clean (100)-oriented TiN surface, surface Ti atom (bonded to 5 N, and to N of the adsorbate; 0.2 Å above the adsorbate-free surface's top heavy atom) beside the adsorbed product of the step Hf(NMe2)4 → Hf(NMe2)3* + NMe2*, coverage 0.86 per nm² by r²SCAN+rVV10 (remark: the program warned about the relaxation's electronic state; the product may have lower forms) -> shortest Ti-N bond distance 2.12 Å, Ti-N bond length (max) 2.29 Å, length of the Ti-N bond to the adsorbed species 1.99 Å